DFT results

compound, space group, system, theory, remark, static dielectric constant, measured
chalcopyrite silver gallium disulfide, I-42d, initial space group Cc, DFT (PBE), doubtful, 10.5, static permittivity = 8.37 (chalcopyrite)
Al5P3As2, I-4m2, -0.75% biaxial strain in the (110) plane, DFT (PBEsol), -, 10.9, -
rock-salt BaTe, Fm-3m, -, DFT (LDA), -, 12.7, -
lanthanum sesquioxide, P6/mmm, +1% isotropic strain within the (0001) plane, DFT (PBEsol), -, 21.5, unstrained La2O3 (P-3m1): static permittivity = 30 (approximate)
BaZnF4, Cmc21, -, DFT (PBEsol), -, 13.5, -
ordered Hf₀.₇₅Zr₀.₂₅O₂, Amm2, [001] axis strained uniaxially by +3%, DFT (PBEsol), doubtful, 94.8, -
Ca1 F4 Pb1, R-3m, +2% isotropic strain within the (0001) plane, DFT (PBEsol), -, 17.1, -
SrSnO3, Pm-3m, on the lattice of SrTiO3, DFT (PBEsol), -, 25.7, "unstrained SrSnO3 (perovskite, Pnma): static permittivity = 18 (ceramic, 293 K, at 1 MHz)"
alpha-PbO2-type magnesium dihydride, -, -1% isotropic strain within the (001) plane, DFT (PBE), -, 10.9, -
Ba2 O6 Sn1 Ti1, Fm-3m, -, DFT (PBEsol), -, 31.1, -
ScAlN2, P3m1, -, DFT (PBE), -, 11.9, -
Ba1 O6 Pb1 Ti2, I4mm, +1% isotropic strain within the (110) plane, DFT (PBE), -, 40.1, -
ordered Sc₀.₅In₀.₅N, R-3m, P = 8 GPa, DFT (PBEsol), -, 35.5, -
cubic diamond (carbon), -, "(001) biaxial strain, ε_∥ = -1.5%, ε_⊥ = 0", DFT (r2SCAN), -, 5.7, "unstrained C (diamond, Fd-3m): static permittivity = 5.7 (dc)"
Cu3TeS3Cl, R3m, +0.5% biaxial strain in the (11-20) plane, DFT (PBE), doubtful, 13.5, -
ordered Ga₀.₅Al₀.₅N, P3m1, +2% isotropic strain within the (0001) plane, DFT (PBEsol), -, 9.9, -
thallium fluorosilicate, Fm-3m, "(111) biaxial strain, ε_∥ = -3%, ε_⊥ = 0", DFT (PBEsol), doubtful, 10.9, -
cesium hexabromoselenate(IV), Fm-3m, -, DFT (PBEsol), -, 8.2, -
zinc silicon nitride, P3m1, -, DFT (PBE), doubtful, 11.1, -
rutile MgF2, P42/mnm, -1.5% biaxial strain in the (001) plane, DFT (PBE), -, 5.4, unstrained MgF2 (P42/mnm): static permittivity = 5.5
rutile-type zirconium(IV) oxide, -, -, DFT (r2SCAN), -, 34.3, ZrO2 (phase not stated): static permittivity = 24
zinc blende aluminum monophosphide, F-43m, +3% isotropic strain within the (111) plane, DFT (PBEsol), -, 10.9, "unstrained AlP (zincblende, F-43m): static permittivity = 9.8 (298 K)"
Ag1 Br1 Cl1 Na1, R3m, +1% isotropic strain within the (0001) plane, DFT (PBE), -, 11.5, -
cesium silicofluoride, Fm-3m, -, DFT (PBE), -, 6.0, -